At the r2SCAN on r2SCAN+rVV10 geometries level, an O atom (in C2H5O; bonded to C, and to 2 Hf of the surface) of reacted Si(OEt)4 (split into C6H15O3Si (on Hf and O) and C2H5O (on Hf)) on bare monoclinic HfO2(001) (coverage 0.95 per nm²) (remark: the surface is metastable, as it has a lower form; other products may be lower) shows a Bader charge of O (ground state) of -1.23 e, a Bader charge of O (with the core hole, counting its charge) of -0.73 e and an adsorbate's gain of Bader electrons with the core hole (which overstates the charge transfer) of 0.25.
According to DFT-r2SCAN, Ga replacing Hf next to La replacing Hf (GaHf–LaHf) in HZO [#7] (polar orthorhombic phase, Hf and Zr in alternate (001) planes, charge -2) has a Bader charge of O (one atom 1.2 Å from the defect's centre) of -1.31 e, a Bader charge of O (one atom 1.8 Å from the defect's centre) of -1.35 e, a Bader charge of O (one atom 2.3 Å from the defect's centre) of -1.33 e, a Bader charge of O (mean over 2 atoms 2.8 Å from the defect's centre) of -1.33 e, a Bader charge of O (one atom 2.9 Å from the defect's centre) of -1.34 e and a Bader charge of O (one atom 3.0 Å from the defect's centre) of -1.34 e.
According to DFT-r2SCAN, a Hf vacancy defect next to an O vacancy defect (VHf–VO) in hafnon (hafnium silicate) (charge 0) has a Bader charge of O (one atom 3.0 Å from the defect's centre) of -0.84 e, a Bader charge of O (one atom 3.2 Å from the defect's centre, the lower in value of 2 sorts there) of -1.49 e, a Bader charge of O (one atom 3.2 Å from the defect's centre, the higher in value of 2 sorts there) of -1.42 e, a Bader charge of O (one atom 3.3 Å from the defect's centre) of -1.48 e, a Bader charge of Si (one atom 3.3 Å from the defect's centre) of 3.18 e and a Bader charge of O (mean over 2 atoms 3.4 Å from the defect's centre) of -1.47 e.
According to DFT-r2SCAN, Al replacing La next to a La vacancy defect (AlLa–VLa) in A-lanthanum oxide (charge -3) has a Bader charge of O (one atom 1.3 Å from the defect's centre) of -1.47 e, a Bader charge of O (one atom 1.9 Å from the defect's centre) of -1.52 e, a Bader charge of O (mean over 2 atoms 2.9 Å from the defect's centre) of -1.52 e, a Bader charge of O (mean over 2 atoms 3.1 Å from the defect's centre) of -1.33 e, a Bader charge of La (mean over 2 atoms 3.2 Å from the defect's centre) of 2.07 e and a Bader charge of O (mean over 2 atoms 3.6 Å from the defect's centre) of -1.41 e.